Calculated properties

With optB86b-vdW on r²SCAN geometries, we obtain for Fe on Os's site in OsAl (Pm-3m) (rich limits set by the pure elements or spontaneous vacancies, ignoring other compounds) (remark: not checked against measurements) a solution energy (Os-rich, Fe from bulk Fe) of 0.34 eV and a solution energy (Al-rich, Fe from bulk Fe) of -0.40 eV.

With r²SCAN+rVV10, we obtain for the band of the C-H stretch of CH bonded to two C and Ru (5 modes per cell) at the reacting site after the step RuCp2 → Ru(C5H5)* + C5H5* on bare (110)-oriented W (1.1 nm² surface cell) (remark: such values missed their lab check in r2SCAN+rVV10; the product may have lower forms) a harmonic wavenumber (intensity-weighted mean) of 3234 cm-1, an anharmonic wavenumber (Morse estimate) of 3109 cm-1 and a harmonic wavenumber with D in place of H of 2405 cm-1.